With r²SCAN, we obtain for YPt3Ga2 in P63/mmc a volume-normalized absorption cross section of a small nanosphere in water (400–700 nm) of 21 μm²/μm³ and a volume-normalized absorption cross section of a small nanosphere in water (700–1350 nm) of 5.7 μm²/μm³.
Calculations on Nb3ZnC in Cmcm with r²SCAN yield a volume-normalized absorption cross section of a small nanosphere in water (400–700 nm) of 13 μm²/μm³ and a volume-normalized absorption cross section of a small nanosphere in water (700–1350 nm) of 4.6 μm²/μm³.